First-principles data

- gaseous B(SiH3)Cl2, name: dichloro(silyl)borane: ωB97M-V//ωB97X-D3(BJ) Cl 3p AO contribution to the ionized MO (vertical ionization) 48 %, Si 3p AO contribution to the ionized MO (vertical ionization) 26 %, B 2p AO contribution to the ionized MO (vertical ionization) 8 %, H 1s AO contribution to the ionized MO (vertical ionization) 8 %, B 2s AO contribution to the ionized MO (vertical ionization) 5 %, residual weight of the vertically ionized orbital after projecting out the occupied free-atom shells 5 %